Calculations on a surface W atom (bonded to 10 W, and to Ti of the adsorbate; 0.1 Å below the adsorbate-free surface's top heavy atom; W-W 2.63 to 3.27 Å, W-adsorbate Ti 3.26 Å) beside the adsorbed product of the step Ti(NMe2)4 → Ti(NMe2)3* + NMe2* on uncovered (110) face of tungsten (surface coverage 0.88 nm⁻²) with RPBE ΔSCF on r2SCAN+rVV10 geometries (remark: its lab check passed, but had no case like this; the product may have lower forms) yield a core-level W 4f7/2 binding energy (from the Fermi level, calibrated to one measured line) of 31.02 eV and a core-level W 4f7/2 binding-energy shift (relative to the substrate's own line) of -0.37 eV. With LAK on r2SCAN geometries, we obtain for lanthanum-doped R3m InGaZnO4 with a dopant concentration of 3.1×10²¹ cm⁻³ (25% of the zinc sites) (host crystal with unmixed Ga and Zn layers at its undoped r2SCAN lattice constants, regularly spaced neutral dopants, without spin-orbit effects) (remark: the same calculation in HSE06 missed its lab check) an optical effective mass along c (undoped host with as many electrons in rigid bands) of 0.960 m_e and an optical effective mass perpendicular to c (undoped host with as many electrons in rigid bands) of 0.555 m_e. Calculations on the initial uptake of HfCl4 after the inhibitor 3-hexyne (100 Pa; a layer with a one-molecule gap in each cell wherever it stays) on clean Cu(111) compared with amorphous HfO2 with an OH density of 6.7 nm⁻² (P_prec = 10 Pa) with transition-state theory on rev-vdW-DF2//r2SCAN+rVV10 (no better than guessing on published processes) (remark: this method missed its lab check on sticking probabilities; first steps on ideal surfaces, not a film's selectivity; one patch of a glass that a learned potential made; the limits are for a further step that takes 1 s or no time; this approach missed its lab check on selectivity; uptake on HfO2 may be too high) yield a lower limit of log10 of the uptake rate on Cu(111) over that on HfO2 (150 °C) of -8.8, a lower limit of log10 of the uptake rate on Cu(111) over that on HfO2 (350 °C) of -11.1, a upper limit of log10 of the uptake rate on Cu(111) over that on HfO2 (150 °C) of 0.0 and a upper limit of log10 of the uptake rate on Cu(111) over that on HfO2 (350 °C) of -0.1. Calculations on an O atom (in C9H24HfN3O3; bonded to O and C; accepting 2 H bonds from O) of the adsorbed product of the step O-Hf(NEtMe)3* + O3 → O-Hf(NEtMe)2(NMeCHMe-OOOH)* (earlier: Hf(NEtMe)4 binds at O-H and loses NEtMe as HNEtMe) on (101) face of alpha-cristobalite SiO2 carrying 4.9 hydroxyls per square nanometre as single silanols (surface coverage 0.61 nm⁻²) with r2SCAN on r2SCAN+rVV10 geometries (remark: the product may have lower forms; less sure, as electrons probably drifted into a level that the hole pulls down) yield a Bader charge of O (with the core hole, counting its charge) of -0.40 e and an adsorbate's gain of Bader electrons with the core hole (which overstates the charge transfer) of 0.12. Calculations on MoCl5 adsorbed on a full inhibitor layer of aniline (bound by aniline + OH* → C6H6N* + H2O; 4.2 per nm²) on Cu2O(100) with 5.6 bridging OH per nm² (a model of copper's native oxide) (1.43 nm² cell) with r2SCAN+rVV10 (remark: not checked against measurements; the adsorbed precursor is ionized, so this holds only at about one per cell) yield a molecular adsorption energy (negative if bound) of -0.98 eV. Calculations on ethanol adsorbed on wurtzite CoO(0001) with 5.7 bridging OH per nm² (a model of cobalt's native oxide) (1.40 nm² cell) with optB88-vdW//r2SCAN+rVV10 (remark: not checked against measurements; includes a rearrangement of the surface; this method nearly closes the oxide's gap) yield a molecular adsorption energy (negative if bound) of -1.18 eV. Calculations on O_i in a-In-Ga-Zn-O (In:Ga:Zn = 2:3:1) (site that at defect charge 0 hosts a peroxo group, with two O–In bonds of 2.11 and 2.17 Å from one O and two of 2.12 and 2.12 Å from the other) with HISS (remark: a learned potential made the glass; not checked against measurements, and a related check on crystals missed; a single hole may be bound too weakly; one site in one model; a lower form of another sort isn't counted) yield an effective correlation energy U of -0.70 eV. Calculations on a single Ag atom adsorbed on graphene with r2SCAN+rVV10 yield a distance to the nearest C atom (at its lowest site) of 2.73 Å, a height above the clean surface's outermost atom (at its lowest site) of 2.74 Å, a Bader charge (at its lowest site) of 0.02 e and a magnitude of its Hirshfeld spin moment (at its lowest site) of 0.85 μB.